Simulation summary

Task: estimate the transition-state theory on r2SCAN+rVV10 result for the reaction HfCl4 → HfCl3* + Cl* at a full inhibitor layer of C6H6 (bound by C6H6 → C6H6*; 2.5 per nm²), less one molecule per cell, on bare ruthenium(0001) (1.57 nm² cell, gas at 10 Pa) (remark: not checked against measurements; no saddle was found; the inhibitors move aside, over an unknown barrier; the products lie above the transition state; with estimated vibrations).
Answer: log10 of the forward rate per site in s⁻¹ at 250 °C, ignoring the reverse reaction 4.1

Task: estimate the transition-state theory on rev-vdW-DF2//r2SCAN+rVV10 result for the reaction MoO2Cl2 → MoO2Cl* + Cl* at a full inhibitor layer of benzaldehyde (bound by benzaldehyde → C7H5O* + ½ H2; 2.0 per nm²) on bare molybdenum(110) (1.54 nm² cell, gas at 10 Pa) (remark: not checked against measurements; the inhibitors move aside, over an unknown barrier; with estimated vibrations).
Answer: log10 of the forward rate per site in s⁻¹ at 400 °C, ignoring the reverse reaction 4.1

Task: estimate the transition-state theory on HSE06-D3(BJ)//r2SCAN+rVV10 result for the reaction PhPO3H2 → C6H6O3P* + H* (by O-H scission; PhPO3H2 = phenylphosphonic acid) on a-HfO₂ slab with 6.7 surface OH per nm² (1.19 nm² cell, gas at 10 Pa) (remark: r2SCAN+rVV10 missed its lab check on sticking probabilities; no saddle was found; one patch of a glass that a learned potential made).
Answer: log10 of the forward rate per site in s⁻¹ at 250 °C, ignoring the reverse reaction 4.3

Task: estimate the transition-state theory on r2SCAN+rVV10 result for the reaction MeSO3H → CH3SO3* + H* (MeSO3H = methanesulfonic acid) on amorphous Si₃N₄ surface with 4.3 NH₂ nm⁻² and 4.3 NH nm⁻² (1.16 nm² cell, gas at 10 Pa) (remark: this method missed its lab check on sticking probabilities; its edge-sharing tetrahedra may be unusually reactive; no saddle was found; one patch of a glass that a learned potential made; the slab has a lower form).
Answer: log10 of the forward rate per site in s⁻¹ at 250 °C, ignoring the reverse reaction 4.4

Q: What does transition-state theory on ωB97M-V//r2SCAN+rVV10 give for the reaction BuPO3H2 → PC4H10O3* + H* (BuPO3H2 = butylphosphonic acid) on AlN(0001), with NH2 on three in four of the top Al atoms and NH3 on the rest (1.00 nm² cell, gas at 10 Pa) (remark: r2SCAN+rVV10 missed its lab check on sticking probabilities; no saddle was found; the polar slab has an unscreened field)?
A: The log10 of the forward rate per site in s⁻¹ at 250 °C, ignoring the reverse reaction is 4.3.

Q: What does transition-state theory on optB88-vdW//r2SCAN+rVV10 give for the reaction RuO4 → RuO4* (with its Ru=O added across a bond of the surface's Si, which opens) on dried a-SiO₂ with strained, exposed Si sites and 1.4 free OH/nm² (1.45 nm² cell, gas at 10 Pa) (remark: r2SCAN+rVV10 missed its lab check on sticking probabilities; no saddle was found; one patch of a glass that a learned potential made; the slab has a lower form)?
A: The log10 of the forward rate per site in s⁻¹ at 250 °C, ignoring the reverse reaction is 4.3.

Q: What does transition-state theory on r2SCAN+rVV10 give for the reaction [C5H7O2]* + Zr(NMe2)4 → NMe2* + [C5H7O2]Zr(NMe2)3* (Zr(NMe2)4 = tetrakis(dimethylamido)zirconium) at a full inhibitor layer of acetylacetone (enol) (bound by Hacac → C5H7O2* + ½ H2; 2.7 per nm²), less one molecule per cell, on bare copper(111) (1.48 nm² cell, gas at 10 Pa) (remark: not checked against measurements; from a constrained structure, not a true saddle; with estimated vibrations)?
A: The log10 of the forward rate per site in s⁻¹ at 250 °C, ignoring the reverse reaction is 4.1.

Task: estimate the transition-state theory on optB88-vdW//r2SCAN+rVV10 result for the reaction Ru(dmbd)(CO)3 → Ru(dmbd)(CO)2* + CO* (Ru(dmbd)(CO)3 = tricarbonyl(2,3-dimethylbutadiene)ruthenium) at a full inhibitor layer of acetic acid (bound by AcOH → C2H3O2* + ½ H2; 5.6 per nm²), less one molecule per cell, on bare TiN(100) (1.78 nm² cell, gas at 10 Pa) (remark: not checked against measurements; its electronic state is in doubt; no saddle was found; the products lie above the transition state; with estimated vibrations).
Answer: log10 of the forward rate per site in s⁻¹ at 250 °C, ignoring the reverse reaction -2.1

Task: estimate the transition-state theory on r2SCAN+rVV10 result for the reaction CF3COOH → C2O2F3* + H* on a-Al₂O₃ slab with 7.2 surface OH per nm² (1.11 nm² cell, gas at 10 Pa) (remark: this method missed its lab check on sticking probabilities; no saddle was found; one patch of a glass that a learned potential made; the slab has a lower form).
Answer: log10 of the forward rate per site in s⁻¹ at 250 °C, ignoring the reverse reaction 4.3

Q: What does transition-state theory on rev-vdW-DF2//r2SCAN+rVV10 give for the reaction Hf(NMe2)4 → HfC8H24N4(H2)* (in which the surface's O-H bond parts, with what it took from the surface in brackets; Hf(NMe2)4 = tetrakis(dimethylamido)hafnium) on amorphous WO₃ with 4.1 OH/nm² (model of the native oxide on W) (1.46 nm² cell, gas at 10 Pa) (remark: this method missed its lab check on sticking probabilities; no saddle was found; one patch of a glass that a learned potential made)?
A: The log10 of the forward rate per site in s⁻¹ at 250 °C, ignoring the reverse reaction is 4.1.

Task: estimate the transition-state theory on rev-vdW-DF2//r2SCAN+rVV10 result for the reaction MoO2Cl2 → MoO2Cl* + Cl* at a full inhibitor layer of butanethiol (bound by BuSH → C4H9S* + H*; 5.1 per nm²), less one molecule per cell, on bare C54-TiSi2(001) (1.57 nm² cell, gas at 10 Pa) (remark: not checked against measurements; from a constrained structure, not a true saddle; the slab has a lower form; with estimated vibrations).
Answer: log10 of the forward rate per site in s⁻¹ at 400 °C, ignoring the reverse reaction 4.2

Task: estimate the transition-state theory on HSE06-D3(BJ)//r2SCAN+rVV10 result for the reaction BuPO3H2 → PC4H10O3* + H* (BuPO3H2 = butylphosphonic acid) on amorphous Ta2O5 with 4.7 OH per nm² (1.27 nm² cell, gas at 10 Pa) (remark: r2SCAN+rVV10 missed its lab check on sticking probabilities; a higher saddle may lie on the way; no saddle was found; one patch of a glass that a learned potential made; the slab has a lower form).
Answer: log10 of the forward rate per site in s⁻¹ at 250 °C, ignoring the reverse reaction 4.3

Q: What does transition-state theory on optB88-vdW//r2SCAN+rVV10 give for the reaction Si2Cl6 → Si(SiCl3)Cl2* + Cl* at a full inhibitor layer of butanethiol (bound by BuSH → C4H9* + S* + ½ H2; 2.7 per nm²), less one molecule per cell, on bare tungsten(110) (1.48 nm² cell, gas at 10 Pa) (remark: not checked against measurements; with estimated vibrations)?
A: The log10 of the forward rate per site in s⁻¹ at 400 °C, ignoring the reverse reaction is 4.1.